rhombohedral Rh₃InGaS₂ (R3̄m, rhombohedral) | AM05 | density of states within about 0.4 eV of the Fermi energy 0.403 states/eV per atom
Hf4AuGeN2 (P-6m2) | DFT-PBEsol | mean atomic volume 15.2 Å^3/atom
In2Ga2SSe3 (P3m1) | rVV10 | elastic stiffness c33 40.39 GPa | elastic stiffness c44 8.02 GPa | VRH Poisson's ratio 0.282
hexagonal YV₆Sn₆ (P6/mmm, hexagonal), In on the Sn site (In_Sn) (6-fold site), 5.56% In | r²SCAN+SOC | density of states within about 0.4 eV of the Fermi energy 0.582 states/eV per atom
hexagonal Mn₃FeCoGe₃ (P6₃22, hexagonal) | DFT-r2SCAN | density of states within about 0.4 eV of the Fermi energy 0.537 states/eV per atom | degree of spin polarisation around EF -42.44 % | maximum local spin moment 3.380 μB
rhombohedral MgSc₄ZnO₈ (R3m, rhombohedral), Li on the Zn site (Li_Zn), 1 in 4 | r²SCAN+rVV10 | energy of substitution 1.61 eV
orthorhombic In₆AlGaSb₈ (Amm2, orthorhombic) | SevenNet-l3i5+D3(BJ) (machine-learned potential) | longitudinal sound velocity vl (polycrystalline) 3.340 km/s | aggregate shear-wave velocity VS 1.547 km/s | Debye characteristic temperature from elastic data 161.2 K
tetragonal CrPt₅P (P4/mmm, tetragonal), neutral vacancy on the Cr sublattice (V_Cr), 28-atom cell | PBEsol+DMFT | largest screened d-shell local moment in the paramagnetic phase 3.569 μB | maximum instantaneous local moment of a d shell 3.796 μB
monoclinic Zr₂PtGe (P2₁/m, monoclinic), (010) surface plane, 5.9 Å film | DFT (LDA) | density of states within about 0.2 eV of the Fermi energy 0.919 states/eV per atom
beta-tungsten monoboride, C on the B site (C_B), 1 in 14 | DFT (LDA) (remark: doubtful: it includes the strain energy of another functional's geometry) | energy of substitution 2.70 eV
rhombohedral ScFe₂SnO₆ (R3, rhombohedral) | r²SCAN+rVV10 | density of states within about 0.4 eV of the Fermi energy 0.433 states/eV per atom | degree of spin polarisation around EF -33.50 % | maximum local spin moment 3.791 μB
ZrTi2SnSe8 (C2/m), sheet, 2 layers | DFT (LDA) | calculated VBM–CBM gap 0.00 eV